First-principles data

Calculations on Fe_C in 4H-silicon carbide (4H structure, C(k) site, net charge +2, spin 2S = 2, Fe off-center after relaxation, free-carrier scattering omitted, 1E20 defects/cc) with HSE06 (partly with r2SCAN force constants) + T-matrix and Boltzmann transport (remark: the same calculation in r2SCAN missed its lab check on dopants that give free carriers; the defect's scattering is probably a little low; leaves out scattering by the defect's spin or reorientation; from a small supercell, whose images affect the defect strongly) yield an average defect scattering rate of 2 THz phonons from the force-constant difference alone of 0.25 ns⁻¹, an average defect scattering rate of 3 THz phonons from the force-constant difference alone of 1.4 ns⁻¹, an average defect scattering rate of 4 THz phonons from the force-constant difference alone of 6.2 ns⁻¹, an average defect scattering rate of 6 THz phonons from the force-constant difference alone of 83 ns⁻¹, an average defect scattering rate of 8 THz phonons from the force-constant difference alone of 180 ns⁻¹ and an average defect scattering rate of 12 THz phonons from the force-constant difference alone of 130 ns⁻¹.